Crystal  Space group  Functional  Elastic modulus c11 [GPa]  Elastic modulus c12 [GPa]  Elastic modulus c13 [GPa]  Elastic modulus c22 [GPa]  Elastic modulus c23 [GPa]  Elastic modulus c33 [GPa]
CuC3H6S3I  P-1  r2SCAN+rVV10  25.6  9.0  8.2  24.2  8.0  31.0